Calculated properties

Ba5B4TeO14 (P4/mnc) (300 K) was studied in DFT (r2SCAN), where its median free path (heat carriers) equals 5.5 nm, its median speed (heat carriers) equals 2.0 km/s and its median lifetime (heat carriers) equals 2.7 ps.
BaNi4O8 (R-3m) was studied in r2SCAN+U, where its thermal pressure at 300 K (a) equals 1.9 MPa/K, its thermal pressure at 300 K (b) equals 1.9 MPa/K and its thermal pressure at 300 K (c) equals 1.4 MPa/K.